Simulation summary

Within TASK, Bi2 Se9 Si3 [P63/m] is found to have a hole mass (harmonic mean over directions) of 2.455 m_e.

Within rVV10, As2 O9 S2 [P21/c] (at 1 GPa) (remark: doubtful) is found to have a hole mass (harmonic mean over directions) of 2.211 m_e.

Within HISS, SiH2Br2 [C2/c] (at 4 GPa) (remark: doubtful) is found to have a hole mass (harmonic mean over directions) of 1.468 m_e.

Within PBEsol, ordered Ge0.5Sn0.25Si0.25O2 [Pmmm] is found to have a hole mass (harmonic mean over directions) of 1.430 m_e.

ordered In0.75Ga0.25TaO4 [C2] (on the lattice of In3GaV4O16) was studied in MS2, where its hole mass (harmonic mean over directions) equals 2.332 m_e.

BaZrO3 (barium zirconate) [I4/mcm] (+4.5% shear strain between [100] and [001]) was studied in WC (remark: doubtful), where its hole mass (harmonic mean over directions) equals 1.696 m_e.

Hg3AsI3 [Pm] was studied in WC (remark: doubtful: the gap is so narrow that the bands may be inverted), where its hole mass (harmonic mean over directions) equals 0.069 m_e.

Within r²SCAN, Ruddlesden–Popper K3Cd2F7 [I4/mmm] (remark: doubtful) is found to have a hole mass (harmonic mean over directions) of 1.315 m_e.